Calculated properties

According to r2SCAN, Bi<sub>2</sub>VZr<sub>3</sub>Hf<sub>3</sub> [P-62m, hexagonal] has a unit-cell edge length a of 7.807 Å, a c of 3.817 Å, a ρ<sub>calc</sub> of 10.53 g/cm³ and a mean distance to the closest neighbouring atom of 2.870 Å.

According to r2SCAN, CuBiBaTe<sub>3</sub> [Cmcm, orthorhombic] has a unit-cell edge length a of 4.523 Å, a cell length b of 14.71 Å, a c of 11.66 Å, a ρ<sub>calc</sub> of 6.785 g/cm³ and a mean distance to the closest neighbouring atom of 2.893 Å.